compound & case & method & remark & result \\
\hline
Si(nPr)(OMe)3 adsorbed on TiN(111), with a full layer of O in the places of the next N & coverage 0.68 per nm², intact & rev-vdW-DF2 & an idealized termination; a bond of the surface opens & shortest O_ads–Ti_surf bond distance 2.17 Å \\
SiMe3(OMe) adsorbed on bare C54-TiSi2(001) & coverage 0.64 per nm², intact & rev-vdW-DF2 & the thin slab distorts; the surface is metastable, as it has a lower form; at best metastable, as a reacted form is lower in r2SCAN+rVV10; a bond of the surface opens & shortest O_ads–Ti_surf bond distance 2.17 Å \\
atomic O adsorbed on hydroxylated anatase TiO2(001), with 4.7 terminal OH per nm² & adsorbate surface density 0.78 × 10¹⁸ m⁻² & r²SCAN+rVV10 & the real surface's reconstruction is left out; a bond of the surface opens & shortest O_ads–Ti_surf bond distance 2.04 Å; nearest adsorbate O–surface O bond distance 1.47 Å \\